Within HSE06, CaAg6Sn2 (space group P4/mmm, #123) is found to have a bulk modulus B0 of 65 GPa.
Within PET-OMat-S (machine-learned potential), BaLi2Pd (space group Cmcm, #63) is found to have a bulk modulus B0 of 24 GPa.
Sr2RuCuZn6 (space group C2/m, #12) was studied in PET-MAD-S 1.6 (machine-learned potential), where its bulk modulus B0 equals 63 GPa.
LiAu4 (space group Immm, #71) was studied in PBEsol, where its bulk modulus B0 equals 133 GPa.